formula  case  functional  remark  binding energy Eb of the carbon 1s level with respect to the vacuum level of the surface without adsorbates (calibrated to one measured line) [eV]
(101)-oriented α-cristobalite SiO₂ with surface concentrations of 2.4 × 10¹⁴ OSi(CH3)3/cm² and 2.4 × 10¹⁴ OH/cm²  C atom (in C3H6O; bonded to 3 H and C; one of 2 alike) of reacted acetone (turned into C4H9O (with CH3 from the slab, on Si)), coverage 0.61 × 10¹⁴ cm⁻²  HSE06 ΔSCF on r²SCAN+rVV10 geometries  its lab check passed, but had no case like this; one of several forms of this termination; other products may be lower  289.18